Simulation summary

r²SCAN+rVV10 run on free-standing HfO₂ slab (parent phase: antipolar orthorhombic Pbca, orientation: (001), cation layers: 6), HF adsorbed on both surfaces at 2 per 52 Å² each, indexed to lattice parameters 10.0, 5.2 and 5.0 Å (remark: not checked against measurements) finished: avg. cation Bader charge, cation layer no. 1 from surface, avg. of both faces = 2.65 e, avg. cation Bader charge, cation layer no. 2 from surface, avg. of both faces = 2.65 e, avg. cation Bader charge, cation layer no. 3 from surface, avg. of both faces = 2.66 e
r²SCAN+rVV10 run on a free-standing (-111) film of 6 cation layers cut from monoclinic (P21/c) ZrO2, with 2 H2O taken up on each face per 44 Å² cell (remark: not checked against measurements) finished: avg. cation Bader charge, cation layer no. 1 from surface, avg. of both faces = 2.67 e, avg. cation Bader charge, cation layer no. 2 from surface, avg. of both faces = 2.68 e, avg. cation Bader charge, cation layer no. 3 from surface, avg. of both faces = 2.68 e